DFT results

Within r²SCAN, V2Rh9Zn [P4/mmm] is found to have a real permittivity ε′ at 633 nm of -25 and an imaginary permittivity ε″ at 633 nm of 58.

Within r²SCAN, CuSn4S8 [F-43m, No. 216] is found to have a real permittivity ε′ at 633 nm of 7.4 and an imaginary permittivity ε″ at 633 nm of 2.6.

Ca4BiAsN [Cmcm, No. 63] was studied in r2SCAN+rVV10, where its real permittivity ε′ at 633 nm equals 3.3 and its imaginary permittivity ε″ at 633 nm equals 0.28.

Pd7AgSe2 [I4/mmm, No. 139] was studied in r²SCAN, where its real permittivity ε′ at 633 nm equals -3.5 and its imaginary permittivity ε″ at 633 nm equals 21.

La2Cu2Al3 [C2/m, No. 12] was studied in r²SCAN, where its real permittivity ε′ at 633 nm equals -0.63 and its imaginary permittivity ε″ at 633 nm equals 24.

Within r2SCAN+rVV10, In2TeCl [Pmmn, No. 59] is found to have a real permittivity ε′ at 633 nm of 9.6 and an imaginary permittivity ε″ at 633 nm of 8.6.

Within r²SCAN, La4Ag3In [R-3m, No. 166] is found to have a real permittivity ε′ at 633 nm of -2.1 and an imaginary permittivity ε″ at 633 nm of 16.

Ti2MoSn [Cmcm] was studied in r²SCAN, where its real permittivity ε′ at 633 nm equals 11 and its imaginary permittivity ε″ at 633 nm equals 25.

Within r²SCAN, La2MgRh3Sb4 [P-4m2, No. 115] is found to have a real permittivity ε′ at 633 nm of 4.3 and an imaginary permittivity ε″ at 633 nm of 12.

Within r²SCAN, Ti2Ru [I4/mmm, No. 139] is found to have a real permittivity ε′ at 633 nm of 14 and an imaginary permittivity ε″ at 633 nm of 35.

Ti3SnH [Pm-3m, No. 221] was studied in r²SCAN, where its real permittivity ε′ at 633 nm equals 2.9 and its imaginary permittivity ε″ at 633 nm equals 19.

Within r²SCAN, CrZn2Ga [P4/mmm, No. 123] is found to have a real permittivity ε′ at 633 nm of 12 and an imaginary permittivity ε″ at 633 nm of 24.

Within r²SCAN, Ti3Ir2Si3 [Cmcm] is found to have a real permittivity ε′ at 633 nm of 4.3 and an imaginary permittivity ε″ at 633 nm of 24.

La4Te3S [Cmmm, No. 65] was studied in r2SCAN+rVV10, where its real permittivity ε′ at 633 nm equals 0.26 and its imaginary permittivity ε″ at 633 nm equals 3.1.

BaMo3Te3 [P63/m, No. 176] was studied in r2SCAN+rVV10, where its real permittivity ε′ at 633 nm equals 16 and its imaginary permittivity ε″ at 633 nm equals 7.9.

Ti5As3N [P63/mcm] was studied in r²SCAN, where its real permittivity ε′ at 633 nm equals -0.95 and its imaginary permittivity ε″ at 633 nm equals 18.

Within r²SCAN, Y2Pd2Sn [Cmmm, No. 65] is found to have a real permittivity ε′ at 633 nm of 0.81 and an imaginary permittivity ε″ at 633 nm of 15.

Within r²SCAN, Sr2PdPt [Fm-3m] is found to have a real permittivity ε′ at 633 nm of -8.0 and an imaginary permittivity ε″ at 633 nm of 17.

Within r²SCAN, ScGaAl [P63/mmc, No. 194] is found to have a real permittivity ε′ at 633 nm of -0.78 and an imaginary permittivity ε″ at 633 nm of 20.

Within r²SCAN, Dy3Ir3Ga8 [Immm, No. 71] is found to have a real permittivity ε′ at 633 nm of 6.7 and an imaginary permittivity ε″ at 633 nm of 20.

Within r²SCAN, V2MoRh [P4/mmm, No. 123] is found to have a real permittivity ε′ at 633 nm of -9.1 and an imaginary permittivity ε″ at 633 nm of 37.

Within r²SCAN, MgIr5Ga4 [P4/mmm, No. 123] is found to have a real permittivity ε′ at 633 nm of 1.1 and an imaginary permittivity ε″ at 633 nm of 17.

Y3RhPt2 [Cmmm, No. 65] was studied in r²SCAN, where its real permittivity ε′ at 633 nm equals -4.7 and its imaginary permittivity ε″ at 633 nm equals 9.9.

Within r²SCAN, Co3InSn5 [P6/mmm, No. 191] is found to have a real permittivity ε′ at 633 nm of -9.1 and an imaginary permittivity ε″ at 633 nm of 30.